DFT results

With HSE06 hybrid DFT, we obtain for substitutional Os on the Zn site (Os_Zn) in ZnO (charge +3, spin 1/2, about Cs symmetry, nucleus: Os with 5 O at 1.79 to 2.07 Å, part of the defect and with the most spin) (remark: transition-metal guests' couplings missed their lab check; much of the isotropic part may be the PAW potential's error; the PAW potential made test molecules' isotropic parts too large; the orbital term is left out, and may be large; the isotropic part lacks core polarization; in a test radical the isotropic part was over 25% off the all-electron value) a ¹⁸⁹Os isotropic hyperfine coupling constant of -312 MHz.